Computed values

Task: estimate the DFT-r2SCAN result for Cu9Ag [Pmmm, #47].
Answer: Bader volume averaged over Cu sites 11.7 Å3 and Bader volume averaged over Ag sites 15.8 Å3

Task: estimate the r²SCAN+rVV10 result for C11H11NO4 [P2_1, #4].
Answer: average Bader charge of C 0.44 e, average Bader charge of H 0.12 e, average Bader charge of O -1.19 e and average Bader charge of N -1.31 e